At the PET-MAD-S 1.6 (machine-learned potential) level, Sr2NaSiI [No. 99] shows a G_VRH of 9.64 GPa, a polycrystalline Young's modulus (Hill) of 24.20 GPa, a c11 of 52.09 GPa, a c12 of 10.30 GPa, a c13 of 1.32 GPa and a c33 of 28.17 GPa.